Simulation summary

[HSE06] F1 O4 Ru1 Sr1 in C2/m: largest spin moment on one atom = 0.436 μB
[r2SCAN] Ag1 As1 K1 Rb1 in P2_1/m: highest zone-centre vibration of the computed cell = 219.9 cm⁻¹
[PBEsol] Ir1 Pd7 in Fm-3m: bulk modulus = 227 GPa
[PBEsol] Sr3Sc2O6 in I4/mmm, -2.4% biaxial strain in the (001) plane: static dielectric constant = 21.7
[LDA] Al1 Cu1 Pt2 in P4/mmm: formation energy = -0.71 eV per atom
[r2SCAN] Na2CdI4 in I-42m: volume = 46.4 Å³ per atom
[SevenNet-l3i5 (machine-learned potential)] Ba1 Cu1 Te2 in I-4m2: bulk modulus = 46 GPa
[vdW-DF-C09] Cl4 Mo1 O1 Tl1 in C2, (100) plane strained biaxially by +1.5%, remaining dimensions unchanged: calculated band gap = 0.00 eV